{"formula": "zircon-type yttrium orthovanadate", "case": "temperature: 600", "xc": "r2SCAN+U", "c-axis lattice thermal conductivity at 600 K from the Boltzmann transport equation with r2SCAN+U [W m⁻¹ K⁻¹]": 5.74}